HSEsol gives NbSi2C3 (Imm2) a calculated band gap of 0.00 eV. HSE12 gives tetragonal YRhAl₅ intermetallic (P4/mmm) (remark: doubtful) a density of electronic states g(E) within roughly 0.4 eV on either side of the Fermi level of 0.185 states/eV per atom.